Simulation summary

r2SCAN run on tetragonal CrPt6Sb (space group P4/mmm) finished: calculated band gap = 0.00 eV
PBEsol run on monoclinic GdNbO4 (gadolinium niobate) (space group C2/c), +2% uniaxial strain along [010], other dimensions held finished: hole effective mass m_h* harmonically averaged over directions = 1.601 m₀, largest on-site spin moment = 6.876 Bohr magnetons, E_strain = 3.228 meV per atom, uniaxial stress (+ tensile, − compressive) = 4.047 GPa